Simulation summary

When 2H-LiTaS2 (P63/mmc) is calculated with DFT (r2SCAN), the conduction-band density of states effective mass is 1.78 m0, the m*e along the lightest axis is 0.43 m0, the maximum directional electron effective mass is 0.62 m0, the splitting between the lowest and next conduction bands at the conduction band minimum is 0.77 eV, the hole density-of-states effective mass is 0.57 m0 and the effective hole mass mh* along the direction of smallest mass is 0.56 m0.

When CaCu₂O₂ (I4₁/amd, no. 141) is calculated with DFT (r2SCAN), the conduction-band density of states effective mass is 0.27 m0, the m*e along the lightest axis is 0.24 m0, the maximum directional electron effective mass is 0.39 m0, the splitting between the lowest and next conduction bands at the conduction band minimum is 0.41 eV, the hole density-of-states effective mass is 3.10 m0 and the effective hole mass mh* along the direction of smallest mass is 1.29 m0.

We ran r2SCAN+rVV10 on InTeI (P3m1, no. 156) and found that its conduction-band density of states effective mass is 0.18 m0, its m*e along the lightest axis is 0.16 m0, its maximum directional electron effective mass is 0.25 m0, its splitting between the lowest and next conduction bands at the conduction band minimum is 3.08 eV, its hole density-of-states effective mass is 2.93 m0 and its effective hole mass mh* along the direction of smallest mass is 1.59 m0.

When Cs₂AgPdI₅ (P4/mmm, no. 123) is calculated with r2SCAN+rVV10, the conduction-band density of states effective mass is 0.22 m0, the m*e along the lightest axis is 0.22 m0, the maximum directional electron effective mass is 0.25 m0, the splitting between the lowest and next conduction bands at the conduction band minimum is 4.30 eV, the hole density-of-states effective mass is 0.69 m0 and the effective hole mass mh* along the direction of smallest mass is 0.28 m0.

We ran DFT (r2SCAN) on anti-K2NiF4-type Sr₄Sb₂O and found that its conduction-band density of states effective mass is 0.32 m0, its m*e along the lightest axis is 0.20 m0, its maximum directional electron effective mass is 0.89 m0, its splitting between the lowest and next conduction bands at the conduction band minimum is 0.48 eV, its hole density-of-states effective mass is 1.04 m0 and its effective hole mass mh* along the direction of smallest mass is 0.37 m0.

When GaBr₃ (P6₃/mmc, no. 194) is calculated with r2SCAN+D4, the conduction-band density of states effective mass is 2.99 m0, the smallest vertical gap to the next band up among states near the conduction band edge is 0.00 eV, the m*e along the lightest axis is 0.43 m0, the maximum directional electron effective mass is 5.86 m0, the splitting between the lowest and next conduction bands at the conduction band minimum is 0.06 eV and the hole density-of-states effective mass is 4.96 m0.

We ran r2SCAN+rVV10 on K₂PdPt₂Se₄ (Fmmm, no. 69) and found that its conduction-band density of states effective mass is 1.22 m0, its m*e along the lightest axis is 0.28 m0, its maximum directional electron effective mass is 2.52 m0, its splitting between the lowest and next conduction bands at the conduction band minimum is 0.75 eV, its hole density-of-states effective mass is 0.74 m0 and its effective hole mass mh* along the direction of smallest mass is 0.36 m0.

We ran DFT (r2SCAN) on Cd2SiS4 (I-4) and found that its conduction-band density of states effective mass is 0.27 m0, its m*e along the lightest axis is 0.26 m0, its maximum directional electron effective mass is 0.32 m0, its splitting between the lowest and next conduction bands at the conduction band minimum is 0.86 eV, its hole density-of-states effective mass is 2.96 m0 and its effective hole mass mh* along the direction of smallest mass is 0.77 m0.

When Cs₂TlSbI₆ (R3̄, no. 148) is calculated with r2SCAN+rVV10, the conduction-band density of states effective mass is 0.80 m0, the m*e along the lightest axis is 0.35 m0, the maximum directional electron effective mass is 0.43 m0, the splitting between the lowest and next conduction bands at the conduction band minimum is 0.00 eV, the hole density-of-states effective mass is 0.18 m0 and the effective hole mass mh* along the direction of smallest mass is 0.17 m0.

When FeAuSe2 (I-42d) is calculated with r2SCAN+rVV10, the conduction-band density of states effective mass is 1.66 m0, the m*e along the lightest axis is 0.92 m0, the maximum directional electron effective mass is 5.19 m0, the splitting between the lowest and next conduction bands at the conduction band minimum is 0.67 eV, the hole density-of-states effective mass is 1.45 m0 and the effective hole mass mh* along the direction of smallest mass is 0.57 m0.

When MgGeO3 (R32) is calculated with DFT (r2SCAN), the conduction-band density of states effective mass is 0.33 m0, the m*e along the lightest axis is 0.34 m0, the maximum directional electron effective mass is 0.35 m0, the splitting between the lowest and next conduction bands at the conduction band minimum is 3.91 eV, the hole density-of-states effective mass is 18.51 m0 and the effective hole mass mh* along the direction of smallest mass is 4.03 m0.

We ran r2SCAN+rVV10 on PbCdI₄ (C2/m, no. 12) and found that its conduction-band density of states effective mass is 0.50 m0, its m*e along the lightest axis is 0.33 m0, its maximum directional electron effective mass is 0.80 m0, its splitting between the lowest and next conduction bands at the conduction band minimum is 0.68 eV, its hole density-of-states effective mass is 1.21 m0 and its effective hole mass mh* along the direction of smallest mass is 0.57 m0.

When SrMn₂P₂ (P3̄m1, no. 164) is calculated with r2SCAN+rVV10, the conduction-band density of states effective mass is 2.34 m0, the m*e along the lightest axis is 0.87 m0, the maximum directional electron effective mass is 0.88 m0, the splitting between the lowest and next conduction bands at the conduction band minimum is 1.23 eV, the hole density-of-states effective mass is 0.97 m0 and the effective hole mass mh* along the direction of smallest mass is 0.37 m0.

We ran r2SCAN+D4 on WS4 (C2) and found that its conduction-band density of states effective mass is 1.57 m0, its smallest vertical gap to the next band up among states near the conduction band edge is 0.01 eV, its splitting between the lowest and next conduction bands at the conduction band minimum is 0.01 eV, its hole density-of-states effective mass is 1.93 m0, its minimum splitting between the top two valence bands near the VBM is 0.30 eV and its effective hole mass mh* along the direction of smallest mass is 1.11 m0.

We ran DFT (r2SCAN) on LiPbSeBr (P4/nmm) and found that its conduction-band density of states effective mass is 1.46 m0, its m*e along the lightest axis is 0.16 m0, its maximum directional electron effective mass is 14.4 m0, its splitting between the lowest and next conduction bands at the conduction band minimum is 0.25 eV, its hole density-of-states effective mass is 1.57 m0 and its effective hole mass mh* along the direction of smallest mass is 0.15 m0.

When ordered K₁.₅Na₁.₅HTe (R3̄m, no. 166) is calculated with DFT (r2SCAN), the conduction-band density of states effective mass is 0.77 m0, the m*e along the lightest axis is 0.43 m0, the maximum directional electron effective mass is 0.63 m0, the splitting between the lowest and next conduction bands at the conduction band minimum is 0.00 eV, the hole density-of-states effective mass is 3.15 m0 and the effective hole mass mh* along the direction of smallest mass is 1.45 m0.

We ran r2SCAN+D4 on W2MoSe6 (P-62m) and found that its conduction-band density of states effective mass is 2.03 m0, its smallest vertical gap to the next band up among states near the conduction band edge is 0.04 eV, its m*e along the lightest axis is 0.61 m0, its maximum directional electron effective mass is 1.37 m0, its splitting between the lowest and next conduction bands at the conduction band minimum is 0.18 eV and its hole density-of-states effective mass is 1.47 m0.

We ran r2SCAN+U+rVV10 on MnPtBr₆ (R3̄, no. 148) and found that its conduction-band density of states effective mass is 4.14 m0, its smallest vertical gap to the next band up among states near the conduction band edge is 0.01 eV, its m*e along the lightest axis is 1.93 m0, its maximum directional electron effective mass is 3.30 m0, its splitting between the lowest and next conduction bands at the conduction band minimum is 0.12 eV and its hole density-of-states effective mass is 6.56 m0.

We ran r2SCAN+rVV10 on ZrCoBi (F4̄3m, no. 216) and found that its conduction-band density of states effective mass is 3.76 m0, its m*e along the lightest axis is 1.37 m0, its maximum directional electron effective mass is 1.37 m0, its splitting between the lowest and next conduction bands at the conduction band minimum is 0.95 eV, its hole density-of-states effective mass is 5.37 m0 and its effective hole mass mh* along the direction of smallest mass is 1.26 m0.

When delafossite AgFeO₂ (R3̄m, no. 166) is calculated with DFT (r2SCAN), the conduction-band density of states effective mass is 2.187 m0, the m*e along the lightest axis is 0.635 m0, the maximum directional electron effective mass is 4.868 m0, the splitting between the lowest and next conduction bands at the conduction band minimum is 0.39 eV, the hole density-of-states effective mass is 5.192 m0 and the effective hole mass mh* along the direction of smallest mass is 1.667 m0.

We ran r2SCAN+D4 on LiI₃ (C2, no. 5) and found that its conduction-band density of states effective mass is 1.30 m0, its smallest vertical gap to the next band up among states near the conduction band edge is 3.86 eV, its m*e along the lightest axis is 0.07 m0, its maximum directional electron effective mass is 7.93 m0, its splitting between the lowest and next conduction bands at the conduction band minimum is 3.94 eV and its hole density-of-states effective mass is 3.95 m0.

When NaBiO₂ (C2/c, no. 15) is calculated with r2SCAN+rVV10, the conduction-band density of states effective mass is 0.43 m0, the m*e along the lightest axis is 0.25 m0, the maximum directional electron effective mass is 0.82 m0, the splitting between the lowest and next conduction bands at the conduction band minimum is 1.61 eV, the hole density-of-states effective mass is 0.99 m0 and the effective hole mass mh* along the direction of smallest mass is 0.42 m0.

When CdCl2-type NiO₂ is calculated with r2SCAN+rVV10, the conduction-band density of states effective mass is 3.14 m0, the m*e along the lightest axis is 0.857 m0, the maximum directional electron effective mass is 1.245 m0, the splitting between the lowest and next conduction bands at the conduction band minimum is 1.20 eV, the hole density-of-states effective mass is 14.52 m0 and the effective hole mass mh* along the direction of smallest mass is 2.738 m0.

When spinel HgCr₂O₄ is calculated with r2SCAN+U, the conduction-band density of states effective mass is 0.19 m0, the smallest vertical gap to the next band up among states near the conduction band edge is 1.88 eV, the m*e along the lightest axis is 0.32 m0, the maximum directional electron effective mass is 0.32 m0, the splitting between the lowest and next conduction bands at the conduction band minimum is 1.96 eV and the hole density-of-states effective mass is 16.74 m0.